First-principles data

Within rev-vdW-DF2, solid In2(C12H27O4Si)2(Me)4 (C12H27O4Si has SMILES CC(C)(C)O[Si]([O-])(OC(C)(C)C)OC(C)(C)C) (molecular crystal, space group Pnn2, 2 formula units per primitive cell, hypothetical packing copied from the Al analogue) (remark: the real compound may be bridged, and far less volatile) is found to have a mean In–O bond distance of 2.231 Å, a mean In–C bond distance of 2.163 Å, a shortest intermolecular C···H distance of 2.74 Å, a shortest H···H contact between neighboring molecules of 2.24 Å, a shortest C···C contact between neighboring molecules of 3.72 Å and a shortest intermolecular In···C distance of 4.36 Å.